Calculated properties

With MS2, we obtain for the (100) surface of SnGeO4 (P-421m) (9.3 Å film) an EA of 6.45 eV. Calculations on Pb2SnSeTe2(10-10) (#164) (thickness t = 7.8 Å) with r²SCAN+rVV10 yield an EA of 4.14 eV. With DFT-HSE06, we obtain for ordered Ga0.2Al0.8As(100) (#82) (thickness t = 9.0 Å) an EA of 4.21 eV. Calculations on wurtzite SiC(10-10) (H-passivated thin film, t = 13.3 Å) with DFT-PBEsol yield an EA of 2.48 eV. With TPSS, we obtain for an ultrathin sheet of AlBN2 an EA of 1.77 eV. With rSCAN, we obtain for an ultrathin sheet of CrSiTeS2 (remark: not the ground state; doubtful: the k-points may have missed a band edge, or a crossing of bands) an EA of 4.53 eV. With HSE06@PBE, we obtain for an ultrathin sheet of CdI2-type MgBr2 (4 monolayers) an EA of 2.35 eV. Calculations on Cu2GaAlO4(11-20) (#164) (thickness t = 7.3 Å) with DFT-PBE yield an EA of 3.71 eV. Calculations on an ultrathin sheet of Bi5SbTe9 with rev-vdW-DF2 yield an EA of 4.58 eV. With DFT-PBE, we obtain for NaCl-type CsI(001) (thickness t = 7.8 Å) an EA of 0.88 eV. Experimentally, CsI (Pm-3m) has an electron affinity of 0.1 eV. Calculations on ordered Sc0.75In0.25N(010) (#12) (thickness t = 8.0 Å) with DFT-PBE yield an EA of 3.33 eV. Calculations on ferroelectric LiTaO3(11-20) (thickness t = 7.7 Å) with vdW-DF-C09 yield an EA of 3.99 eV.